DFT results

compound  space group  system  method  surface energy [J m-2]
BaY2S3  P-3m1  (10-10) surface, ending in half a plane of BaS over YS  r²SCAN  0.9
GaAl(BO3)2  R-3  (10-11) surface, ending in half a plane of Ga over O  r²SCAN  1.6
orthorhombic SrMgGe  #62  (100) facet, Sr-terminated, with Mg beneath  r²SCAN  0.8
triclinic barium pyrosulfate (BaS2O7)  #2  (001) facet, terminated by half a plane of Ba, with 3 O beneath  r²SCAN  0.4
MoSi2-type Hf2Cu  -  (103) facet, Hf2Cu-terminated, with Hf2Cu beneath  r²SCAN  1.9
BaAg2MnV2O8  P-3  (0001) surface, ending in half a plane of Ba over O  r²SCAN+U  0.6
orthorhombic Mg2Cu  #70  (010) facet, terminated by half a plane of Mg2Cu2, with Mg beneath  r²SCAN  1.2
trigonal YCrSeO6  #163  (10-12) facet, O-terminated, with 2 O, O, CrSe and 2 O beneath  r²SCAN+U  1.2
tetragonal GdPd2Ge2  #139  (101) facet, terminated by half a plane of Gd, with Pd beneath  r²SCAN  1.3
orthorhombic Au2InSn  #59  (010) facet, terminated by half a plane of InSn, with 2 Au beneath  r²SCAN  1.0
T′-Nd2CuO4  I4/mmm  (103) surface, ending in half a plane of O over O and Nd  r²SCAN  1.0
InNbO4  C2/m  (001) surface, ending in O over O and InO  r²SCAN  0.7